Calculated properties

Task: estimate the rVV10 result for S substituting for Se (site 3 of 3) in NbMoSe3Te (P-3m1) (1 in 18).
Answer: density of states within about 0.4 eV of the Fermi level 0.482 states/eV per atom

Q: What does OFR2 give for AgIn4Bi (Pm)?
A: The density of states within about 0.4 eV of the Fermi level is 0.420 states/eV per atom.

Task: estimate the HSE result for N substituting for O (site 3 of 4) in Ti6O7 (C2/m) (1 in 14) (remark: doubtful: the cell isn't fully relaxed).
Answer: density of states within about 0.4 eV of the Fermi level 0.240 states/eV per atom

Task: estimate the r²SCAN result for the neutral Al vacancy (next to 10 Al and 2 Ni) in NiAl7 (Fm-3m) (64-atom cell) (remark: doubtful).
Answer: density of states within about 0.4 eV of the Fermi level 0.444 states/eV per atom